Relaxed structures from a DFT study of Rh(acac)3 adsorbed on Rh(211) precovered with 10.1 H per nm²

They can include metastable forms and reference structures, such as a clean host or a free molecule. Learned potentials proposed many of the starting structures, and made any amorphous part.

A slab (C15H39O6Rh121), relaxed in rev-vdW-DF2 with the first 60 atoms held:
181
Lattice="13.4753 0 0 -2.6951 13.2031 0 0 0 30" pbc="T T F"
Rh 6.738 0 6
Rh -0.27 1.32 6
Rh 6.199 2.641 6
Rh -0.808 3.961 6
Rh 5.66 5.281 6
Rh -1.347 6.601 6
Rh 5.121 7.922 6
Rh -1.887 9.242 6
Rh 4.582 10.562 6
Rh -2.426 11.883 6
Rh 2.156 0.44 6.778
Rh 8.624 1.76 6.778
Rh 1.617 3.081 6.778
Rh 8.085 4.401 6.778
Rh 1.078 5.721 6.778
Rh 7.546 7.042 6.778
Rh 0.539 8.362 6.778
Rh 7.007 9.682 6.778
Rh 0 11.002 6.778
Rh 6.468 12.323 6.778
Rh 11.05 0.88 7.556
Rh 4.043 2.2 7.556
Rh 10.511 3.521 7.556
Rh 3.504 4.841 7.556
Rh 9.972 6.161 7.556
Rh 2.965 7.482 7.556
Rh 9.433 8.802 7.556
Rh 2.426 10.122 7.556
Rh 8.894 11.443 7.556
Rh 1.887 12.763 7.556
Rh 0 0 8.334
Rh 6.468 1.32 8.334
Rh -0.539 2.641 8.334
Rh 5.929 3.961 8.334
Rh -1.078 5.281 8.334
Rh 5.39 6.601 8.334
Rh -1.617 7.922 8.334
Rh 4.851 9.242 8.334
Rh -2.156 10.562 8.334
Rh 4.312 11.883 8.334
Rh 8.894 0.44 9.112
Rh 1.887 1.76 9.112
Rh 8.355 3.081 9.112
Rh 1.347 4.401 9.112
Rh 7.816 5.721 9.112
Rh 0.808 7.042 9.112
Rh 7.277 8.362 9.112
Rh 0.27 9.682 9.112
Rh 6.738 11.002 9.112
Rh -0.269 12.323 9.112
Rh 4.312 0.88 9.89
Rh 10.78 2.2 9.89
Rh 3.773 3.521 9.89
Rh 10.241 4.841 9.89
Rh 3.234 6.161 9.89
Rh 9.702 7.482 9.89
Rh 2.695 8.802 9.89
Rh 9.163 10.122 9.89
Rh 2.156 11.443 9.89
Rh 8.624 12.763 9.89
Rh 13.192 1.314 10.642
Rh 6.18 2.638 10.638
Rh 12.646 3.956 10.647
Rh 5.637 5.284 10.65
Rh 12.112 6.596 10.648
Rh 5.107 7.921 10.642
Rh 11.566 9.24 10.646
Rh 4.568 10.56 10.649
Rh 11.034 11.882 10.643
Rh 4.026 13.197 10.651
Rh 2.134 0.432 11.405
Rh 8.604 1.751 11.409
Rh 1.589 3.075 11.404
Rh 8.052 4.393 11.416
Rh 1.06 5.71 11.401
Rh 7.52 7.037 11.418
Rh 0.502 8.355 11.412
Rh 6.975 9.683 11.423
Rh -0.03 10.999 11.406
Rh 6.448 12.314 11.418
Rh 11.058 0.88 12.188
Rh 4.044 2.191 12.202
Rh 10.51 3.52 12.191
Rh 3.499 4.838 12.233
Rh 9.969 6.155 12.193
Rh 2.961 7.474 12.173
Rh 9.427 8.8 12.193
Rh 2.412 10.129 12.186
Rh 8.897 11.444 12.194
Rh 1.873 12.773 12.213
Rh 13.462 0 13.033
Rh 6.45 1.354 13.002
Rh 12.932 2.614 13.027
Rh 5.912 3.939 13.01
Rh 5.374 6.622 13.045
Rh 11.83 7.913 13.049
Rh 4.844 9.214 13.031
Rh 11.286 10.571 13.01
Rh 4.28 11.885 13.038
Rh 12.387 5.262 13.054
Rh 1.881 1.77 13.734
Rh 8.332 3.054 13.725
Rh 1.379 4.379 13.715
Rh 0.828 7.051 13.71
Rh 7.273 8.334 13.735
Rh -0.31 12.317 13.74
Rh 8.891 0.474 13.753
Rh 7.788 5.733 13.761
Rh 0.248 9.67 13.757
Rh 6.715 10.993 13.796
H 7.102 0.09 14.168
H -0.383 4.01 14.192
H 6.031 5.361 14.205
H -0.948 6.672 14.173
H -1.484 9.348 14.202
H 4.976 10.639 14.202
H 4.272 7.682 14.296
H 1.082 0.262 14.449
Rh 2.638 8.801 14.44
Rh 4.302 0.891 14.534
Rh 10.743 2.195 14.474
Rh 3.748 3.499 14.466
Rh 10.206 4.828 14.492
Rh 3.166 6.16 14.535
Rh 9.641 7.463 14.483
Rh 9.163 10.11 14.488
Rh 2.111 11.421 14.462
Rh 8.637 12.776 14.484
H 8.46 4.483 14.942
H 0.37 11.068 14.949
H 6.856 12.423 14.941
H 7.388 9.744 14.951
H 9.514 11.562 15.424
H 11.62 1.019 15.451
H 10.951 3.604 15.518
H 10.383 6.248 15.523
H 9.91 8.876 15.503
H 2.848 10.202 15.502
H 7.055 2.443 15.808
C 5.061 1.808 16.329
O 4.535 3.083 16.347
H 0.217 7.052 16.321
H 6.954 0.763 16.414
H -0.378 5.354 16.404
C 6.549 1.777 16.528
H 5.944 7.155 16.556
C 4.231 0.696 16.713
C 2.816 6.504 16.735
H 2.508 7.559 16.682
C 1.723 5.569 16.844
C 0.313 6.086 16.84
H 4.679 8.372 16.845
H -1.456 12.842 16.815
H 2.042 12.935 16.857
O 1.844 4.321 17.072
C 5.124 7.447 17.235
H -0.044 11.845 17.222
C 4.125 6.328 17.313
C 2.952 0.778 17.379
H 6.763 2.152 17.543
C -0.595 12.751 17.499
H 0.029 6.228 17.898
O 2.492 1.815 17.951
Rh 3.468 3.587 17.996
O 4.511 5.301 17.958
H 5.563 7.614 18.229
H -0.992 12.674 18.52
O 4.98 2.778 19.034
O 2.441 4.171 19.618
C 5.027 2.797 20.316
H 6.35 1.124 20.514
H 7.152 2.701 20.531
C 2.867 3.978 20.811
C 6.265 2.156 20.886
C 4.064 3.344 21.178
H 0.947 4.069 21.751
H 1.838 5.598 21.756
C 1.946 4.51 21.878
H 6.26 2.148 21.981
H 4.268 3.267 22.244
H 2.315 4.295 22.887
